{"formula": "amorphous InGaZnO4 (cooled at 3 K/ps)", "case": "O atom (bonded to 2 Ga and 1 Zn; 2.43 Å from the defect) at interstitial H (charge -1; as H on metal; nearest metals In at 1.9 Å, In at 2.0 Å, Ga at 2.7 Å, Ga at 2.8 Å and Zn at 3.0 Å)", "xc": "LAK on r2SCAN geometries", "remark": "such values missed their lab check; a learned potential made the glass; usually not the lowest form at this charge", "¹⁷O C_Q [MHz]": 3.90}